r²SCAN+rVV10 gives a C atom (in C2H5Zn; bonded to 2 H, C and Zn) of the adsorbed product of the step O-H* + ZnEt2 → O-ZnEt* + C2H6 on amorphous Al2O3 bearing 7.2 OH groups per square nanometer (at a coverage of 0.90/nm²) (remark: one small patch, and a learned potential made the glass; the surface is metastable, as it has a lower form; the product may have lower forms) a shortest C–H bond length of 1.09 Å, a largest bond length d(C–H) of 1.10 Å, a carbon–carbon bond length of 1.53 Å, a C–Zn bond length of 1.93 Å and a height h above the top non-H atom of the adsorbate-free slab of 1.0 Å. r²SCAN+rVV10 predicts that a C atom (bonded to 2 H, N and C; C-N 1.46 Å, C-C 1.53 Å; one of 2 alike) of intact adsorbed Zr(NEtMe)4 on clean Si(100)-p(2×2) surface with asymmetric dimers (at a coverage of 0.42/nm²) (remark: partly dissociated, with a bond stretched by over 18%) has a shortest C–H bond length of 1.09 Å, a largest bond length d(C–H) of 1.10 Å and a height h above the top non-H atom of the adsorbate-free slab of 3.5 Å.